Relaxed structures from a DFT study of Ru2Al3 (I4/mmm); Os2Al3-type structure, in shear on (001) along [010]

They can include metastable forms, forms that only their symmetry keeps from distorting, and reference structures, such as a clean host or a free molecule. Many lattices were held, and may come from another functional.

The crystal (Ru2Al3), relaxed in r2SCAN with its shear strain held at 1.4% and its other strains free:
{"group": "C2/m", "cell": {"a": 14.553, "b": 3.076, "c": 3.076, "beta": 101.4}, "sites": [["Al", "2c", 0, 0, 0.5], ["Al", "4i", 0.194, 0, 0.6945], ["Ru", "4i", 0.1059, 0.5, 0.1089]]}

The crystal (Ru2Al3), relaxed in r2SCAN with its shear strain held at 3.5% and its other strains free:
{"group": "C2/m", "cell": {"a": 14.499, "b": 3.079, "c": 3.075, "beta": 100.23}, "sites": [["Al", "2a", 0, 0, 0], ["Al", "4i", 0.194, 0, 0.1952], ["Ru", "4i", 0.106, 0.5, 0.6134]]}

The crystal (Ru2Al3), relaxed in r2SCAN with its shear strain held at 7% and its other strains free:
{"group": "C2/m", "cell": {"a": 14.426, "b": 3.087, "c": 3.074, "beta": 98.27}, "sites": [["Al", "2c", 0, 0, 0.5], ["Al", "4i", 0.1939, 0, 0.6964], ["Ru", "4i", 0.1063, 0.5, 0.1211]]}

The crystal (Ru2Al3), relaxed in r2SCAN with its shear strain held at 10.5% and its other strains free:
{"group": "C2/m", "cell": {"a": 14.378, "b": 3.102, "c": 3.071, "beta": 96.28}, "sites": [["Al", "2a", 0, 0, 0], ["Al", "4i", 0.1937, 0, 0.1977], ["Ru", "4i", 0.1067, 0.5, 0.6299]]}

The crystal (Ru2Al3), relaxed in r2SCAN with its shear strain held at 14% and its other strains free:
{"group": "C2/m", "cell": {"a": 14.351, "b": 3.121, "c": 3.068, "beta": 94.28}, "sites": [["Al", "2a", 0, 0, 0], ["Al", "4i", 0.1935, 0, 0.1992], ["Ru", "4i", 0.1073, 0.5, 0.6402]]}

The crystal (Ru2Al3), relaxed in r2SCAN with its shear strain held at 17.5% and its other strains free:
{"group": "C2/m", "cell": {"a": 14.329, "b": 3.149, "c": 3.069, "beta": 92.29}, "sites": [["Al", "2a", 0, 0, 0], ["Al", "4i", 0.1936, 0, 0.2022], ["Ru", "4i", 0.1086, 0.5, 0.6553]]}

The crystal (Ru2Al3), relaxed in r2SCAN with its shear strain held at 21% and its other strains free:
{"group": "C2/m", "cell": {"a": 14.312, "b": 3.181, "c": 3.074, "beta": 90.32}, "sites": [["Al", "2c", 0, 0, 0.5], ["Al", "4i", 0.1938, 0, 0.7071], ["Ru", "4i", 0.1102, 0.5, 0.1728]]}

The crystal (Ru2Al3), relaxed in r2SCAN with its shear strain held at 24.5% and its other strains free:
{"group": "C2/m", "cell": {"a": 14.325, "b": 3.209, "c": 3.083, "beta": 91.65}, "sites": [["Al", "2a", 0, 0, 0], ["Al", "4i", 0.1942, 0, 0.7864], ["Ru", "4i", 0.1121, 0.5, 0.3077]]}

The crystal (Ru2Al3), relaxed in r2SCAN with its shear strain held at 28% and its other strains free:
{"group": "C2/m", "cell": {"a": 14.419, "b": 3.221, "c": 3.104, "beta": 93.54}, "sites": [["Al", "2c", 0, 0, 0.5], ["Al", "4i", 0.1946, 0, 0.277], ["Ru", "4i", 0.1147, 0.5, 0.7826]]}

The crystal (Ru2Al3), relaxed in r2SCAN with its shear strain held at 26.25% and its other strains free:
{"group": "C2/m", "cell": {"a": 14.357, "b": 3.218, "c": 3.091, "beta": 92.61}, "sites": [["Al", "2a", 0, 0, 0], ["Al", "4i", 0.1944, 0, 0.7822], ["Ru", "4i", 0.1132, 0.5, 0.2964]]}

The crystal (Ru2Al3), relaxed in r2SCAN with its shear strain held at 22.94% and its other strains free:
{"group": "C2/m", "cell": {"a": 14.315, "b": 3.196, "c": 3.079, "beta": 90.77}, "sites": [["Al", "2a", 0, 0, 0], ["Al", "4i", 0.1941, 0, 0.7894], ["Ru", "4i", 0.1113, 0.5, 0.3165]]}

The crystal (Ru2Al3), relaxed in PBEsol with its shear strain held at 1.4% and its other strains free:
{"group": "C2/m", "cell": {"a": 14.54, "b": 3.075, "c": 3.075, "beta": 101.4}, "sites": [["Al", "2a", 0, 0, 0], ["Al", "4i", 0.1938, 0, 0.1943], ["Ru", "4i", 0.1057, 0.5, 0.6087]]}

The crystal (Ru2Al3), relaxed in PBEsol with its shear strain held at 3.5% and its other strains free:
{"group": "C2/m", "cell": {"a": 14.487, "b": 3.078, "c": 3.074, "beta": 100.24}, "sites": [["Al", "2c", 0, 0, 0.5], ["Al", "4i", 0.1937, 0, 0.6949], ["Ru", "4i", 0.1058, 0.5, 0.1132]]}

The crystal (Ru2Al3), relaxed in PBEsol with its shear strain held at 7% and its other strains free:
{"group": "C2/m", "cell": {"a": 14.415, "b": 3.086, "c": 3.073, "beta": 98.28}, "sites": [["Al", "2c", 0, 0, 0.5], ["Al", "4i", 0.1936, 0, 0.6961], ["Ru", "4i", 0.106, 0.5, 0.1214]]}

The crystal (Ru2Al3), relaxed in PBEsol with its shear strain held at 10.5% and its other strains free:
{"group": "C2/m", "cell": {"a": 14.367, "b": 3.102, "c": 3.069, "beta": 96.29}, "sites": [["Al", "2c", 0, 0, 0.5], ["Al", "4i", 0.1935, 0, 0.6973], ["Ru", "4i", 0.1065, 0.5, 0.1303]]}

The crystal (Ru2Al3), relaxed in PBEsol with its shear strain held at 14% and its other strains free:
{"group": "C2/m", "cell": {"a": 14.348, "b": 3.121, "c": 3.067, "beta": 94.28}, "sites": [["Al", "2a", 0, 0, 0], ["Al", "4i", 0.1934, 0, 0.1985], ["Ru", "4i", 0.1071, 0.5, 0.6401]]}

The crystal (Ru2Al3), relaxed in PBEsol with its shear strain held at 17.5% and its other strains free:
{"group": "C2/m", "cell": {"a": 14.326, "b": 3.15, "c": 3.067, "beta": 92.29}, "sites": [["Al", "2a", 0, 0, 0], ["Al", "4i", 0.1933, 0, 0.2014], ["Ru", "4i", 0.1085, 0.5, 0.6558]]}

The crystal (Ru2Al3), relaxed in PBEsol with its shear strain held at 21% and its other strains free:
{"group": "C2/m", "cell": {"a": 14.316, "b": 3.182, "c": 3.071, "beta": 90.31}, "sites": [["Al", "2a", 0, 0, 0], ["Al", "4i", 0.1936, 0, 0.2063], ["Ru", "4i", 0.1102, 0.5, 0.6734]]}

The crystal (Ru2Al3), relaxed in PBEsol with its shear strain held at 24.5% and its other strains free:
{"group": "C2/m", "cell": {"a": 14.333, "b": 3.21, "c": 3.08, "beta": 91.65}, "sites": [["Al", "2c", 0, 0, 0.5], ["Al", "4i", 0.1941, 0, 0.2866], ["Ru", "4i", 0.1123, 0.5, 0.8066]]}

The crystal (Ru2Al3), relaxed in PBEsol with its shear strain held at 28% and its other strains free:
{"group": "C2/m", "cell": {"a": 14.439, "b": 3.219, "c": 3.102, "beta": 93.53}, "sites": [["Al", "2c", 0, 0, 0.5], ["Al", "4i", 0.1944, 0, 0.2767], ["Ru", "4i", 0.1151, 0.5, 0.7807]]}

The crystal (Ru2Al3), relaxed in PBEsol with its shear strain held at 26.25% and its other strains free:
{"group": "C2/m", "cell": {"a": 14.374, "b": 3.217, "c": 3.089, "beta": 92.6}, "sites": [["Al", "2c", 0, 0, 0.5], ["Al", "4i", 0.1943, 0, 0.2819], ["Ru", "4i", 0.1136, 0.5, 0.7946]]}

The crystal (Ru2Al3), relaxed in PBEsol with its shear strain held at 22.78% and its other strains free:
{"group": "C2/m", "cell": {"a": 14.319, "b": 3.196, "c": 3.076, "beta": 90.68}, "sites": [["Al", "2a", 0, 0, 0], ["Al", "4i", 0.1939, 0, 0.79], ["Ru", "4i", 0.1114, 0.5, 0.3164]]}

The crystal (Ru2Al3), relaxed in RPBE with its shear strain held at 1.4% and its other strains free:
{"group": "C2/m", "cell": {"a": 14.731, "b": 3.119, "c": 3.119, "beta": 101.42}, "sites": [["Al", "2c", 0, 0, 0.5], ["Al", "4i", 0.194, 0, 0.6945], ["Ru", "4i", 0.1061, 0.5, 0.1093]]}

The crystal (Ru2Al3), relaxed in RPBE with its shear strain held at 3.5% and its other strains free:
{"group": "C2/m", "cell": {"a": 14.676, "b": 3.122, "c": 3.118, "beta": 100.26}, "sites": [["Al", "2a", 0, 0, 0], ["Al", "4i", 0.1939, 0, 0.1952], ["Ru", "4i", 0.1062, 0.5, 0.6142]]}

The crystal (Ru2Al3), relaxed in RPBE with its shear strain held at 7% and its other strains free:
{"group": "C2/m", "cell": {"a": 14.604, "b": 3.131, "c": 3.117, "beta": 98.29}, "sites": [["Al", "2c", 0, 0, 0.5], ["Al", "4i", 0.1938, 0, 0.6965], ["Ru", "4i", 0.1065, 0.5, 0.123]]}

The crystal (Ru2Al3), relaxed in RPBE with its shear strain held at 10.5% and its other strains free:
{"group": "C2/m", "cell": {"a": 14.554, "b": 3.146, "c": 3.116, "beta": 96.31}, "sites": [["Al", "2a", 0, 0, 0], ["Al", "4i", 0.1937, 0, 0.198], ["Ru", "4i", 0.107, 0.5, 0.6324]]}

The crystal (Ru2Al3), relaxed in RPBE with its shear strain held at 14% and its other strains free:
{"group": "C2/m", "cell": {"a": 14.534, "b": 3.165, "c": 3.115, "beta": 94.31}, "sites": [["Al", "2a", 0, 0, 0], ["Al", "4i", 0.1936, 0, 0.1997], ["Ru", "4i", 0.1077, 0.5, 0.6436]]}

The crystal (Ru2Al3), relaxed in RPBE with its shear strain held at 17.5% and its other strains free:
{"group": "C2/m", "cell": {"a": 14.506, "b": 3.195, "c": 3.119, "beta": 92.34}, "sites": [["Al", "2a", 0, 0, 0], ["Al", "4i", 0.1937, 0, 0.2038], ["Ru", "4i", 0.1094, 0.5, 0.6612]]}

The crystal (Ru2Al3), relaxed in RPBE with its shear strain held at 24.5% and its other strains free:
{"group": "C2/m", "cell": {"a": 14.527, "b": 3.249, "c": 3.14, "beta": 91.57}, "sites": [["Al", "2c", 0, 0, 0.5], ["Al", "4i", 0.1944, 0, 0.2843], ["Ru", "4i", 0.1132, 0.5, 0.8012]]}

The crystal (Ru2Al3), relaxed in RPBE with its shear strain held at 28% and its other strains free:
{"group": "C2/m", "cell": {"a": 14.639, "b": 3.257, "c": 3.164, "beta": 93.44}, "sites": [["Al", "2c", 0, 0, 0.5], ["Al", "4i", 0.1946, 0, 0.2747], ["Ru", "4i", 0.1158, 0.5, 0.7763]]}

The crystal (Ru2Al3), relaxed in RPBE with its shear strain held at 21% and its other strains free:
{"group": "C2/m", "cell": {"a": 14.499, "b": 3.224, "c": 3.128, "beta": 90.38}, "sites": [["Al", "2c", 0, 0, 0.5], ["Al", "4i", 0.194, 0, 0.7094], ["Ru", "4i", 0.1112, 0.5, 0.1792]]}
